DFT results

A neutral Cs vacancy (10-fold site) in Cs4SSe [R-3m] (24-atom cell, from the pure elements) was studied in PBEsol, where its E_form equals 2.44 eV.
Within SCAN, a neutral Nb vacancy (VNb) in Al3Ni2Nb [No. 123] (24-atom cell, chemical potentials of the pure elements) (remark: doubtful: it includes the strain energy of another functional's geometry) is found to have an E_form of 2.15 eV.
Within vdW-DF, neutral antisite As on the Ga sublattice (AsGa) (site 2 of 7) in Ga7As5Sb2 [No. 8] (42-atom cell, chemical potentials of the pure elements) (remark: doubtful: it includes the strain energy of another functional's geometry) is found to have an E_form of 2.29 eV.
A neutral Pt vacancy (VPt) in NiPtFe2 [No. 139] (32-atom cell, chemical potentials of the pure elements) was studied in SevenNet-l3i5 (machine-learned potential), where its E_form equals 3.22 eV.